DFT (r2SCAN) predicts that Ho2CrO6 (space group I4_1/acd) has a heat of formation of -3.04 eV/atom.
DFT (r2SCAN) predicts that LuScAu2Ge2 (space group P3m1) has a net magnetization of 0.00 μB/atom.